At the DFT-PBEsol level, ML NbOI₂ (NbOI₂ structure) (εxx = εyy = -2%, non-polar configuration with a and b of the polar phase) (remark: not checked against measurements; it has no polar well) shows a ΔE relative to the polar phase of 0.0 meV per 8-atom cell.